DFT results

| Formula | Symmetry | Method | Formation energy per atom [eV atom⁻¹] |
|---|---|---|---|
| Al2CuCl8 | C2/m, #12 | r²SCAN+rVV10 | -1.5 |
| Fe4Zr3Ge4 | Immm, #71 | r2SCAN meta-GGA | -0.5 |
| Ir2Si | Fm-3m, #225 | DFT (PBE) | -0.5 |
| CrBrCl | C2/c, #15 | r²SCAN+U | -1.2 |